formula; space group; system; functional; remark; E_form [eV/atom]
CaCu2O3; Pmmn, orthorhombic; -; DFT-LDA; doubtful: it includes the strain energy of another functional's geometry; -1.57
PdPtNi2Ge2; P4mm, tetragonal; m/n superlattice, m = 1, n = 1; DFT (r2SCAN); -; -0.42
La2Au2AlInGa4; Pmm2; 1 + 1 superlattice; DFT (r2SCAN); -; -0.72
Y2SnGe; C2/m, monoclinic; m/n superlattice, m = 4, n = 4; DFT (PBEsol); -; -0.90